InB4Sb5 [Imm2], (100) surface, 5.6 Å film
functional: PBEsol
surface formation energy: 0.50 J/m2

(110) tetragonal Hf5MoRu4 surface [P4/mmm, tetragonal], 4.5 Å film
functional: HSE06
remark: doubtful: it includes the strain energy of another functional's geometry
surface formation energy: 2.37 J/m2

(100) tetragonal Rb3NiO2 surface [P42/mnm, tetragonal], 6.2 Å film
functional: PBEsol
surface formation energy: 0.40 J/m2

(110) tetragonal Au3Ag2 surface [P4/m, tetragonal], 13.5 Å film
functional: EAM (force field)
surface formation energy: 1.12 J/m2

WC-type ZrSe [P-6m2], (11-20) surface, 21.2 Å film
functional: r2SCAN
surface formation energy: 1.54 J/m2

(110) cubic Ir2ZnAl surface [Fm-3m, cubic], 8.5 Å film
functional: HISS+SOC
remark: doubtful: it includes the strain energy of another functional's geometry
surface formation energy: 2.52 J/m2

(110) tetragonal MgScZr2 surface [P4mm, tetragonal], 6.7 Å film
functional: PBEsol
surface formation energy: 1.41 J/m2

(10-10) trigonal Rh2Pd7 surface [P-31m, trigonal], 4.1 Å film
functional: r2SCAN
surface formation energy: 1.99 J/m2

(001) orthorhombic MgPd2As surface [Pnma, orthorhombic], 8.4 Å film
functional: PBEsol
surface formation energy: 1.09 J/m2

(010) monoclinic IrTe5 surface [C2/m, monoclinic], 6.1 Å film
functional: PET-OMat-S (machine-learned potential)
surface formation energy: 0.43 J/m2

(100) tetragonal Pb3SnSe4 surface [I4/mmm, tetragonal], 15.2 Å film
functional: PET-OMat-S (machine-learned potential)
surface formation energy: 0.17 J/m2

(311) CaF2-type platinum dialuminide surface, 7.1 Å film
functional: PBEsol
surface formation energy: 1.88 J/m2